Calculated properties

## tetragonal Tl2MgNiF6 (P4/mmm)
r²SCAN+U results
density: 7.38 g/cm³
energy above competing phases: 3 meV/atom

## tetragonal Si7B (I-42m)
PBE results
net magnetic moment: 0.00 μB per atom

## KNiAsO4 (R-3)
r²SCAN+rVV10 results
density: 3.89 g/cm³
cohesive energy: 4.53 eV/atom

## rhombohedral Cd4Ga3Al5S16 (R-3m)
r²SCANh results
calculated least direct gap: 2.97 eV
density: 3.94 g/cm³
energy above competing phases: 64 meV/atom

## cubic LuMg3 (Fm-3m)
r2SCAN results
calculated band gap: 0.00 eV

## KTcF5 (C2/c)
a study of an altermagnet's splitting in HSE06 (with r²SCAN+rVV10's k-mesh correction) results
mean altermagnetic splitting in HSE06: 0.007 eV

## rhombohedral Rb2Ba(CO3)2 (R-3m)
PBE0 results
calculated band gap: 6.07 eV

## rhombohedral Tm3Sc4S8 (R-3m)
PBE results
formation energy: -1.99 eV per atom